We ran MS0 on Mn2Pd12BiSb in I4/mmm (spins ferromagnetic) (remark: doubtful: it includes the strain energy of another functional's geometry) and found that its formation energy is -0.4 eV per atom.